First-principles data

Calculations on a (110)-oriented Al<sub>4</sub>Co<sub>3</sub>Mn surface (space group P4/mmm, tetragonal) (slab thickness = 4.0 Å) with PBEsol yield an E<sub>surf</sub> of 2.39 J m⁻².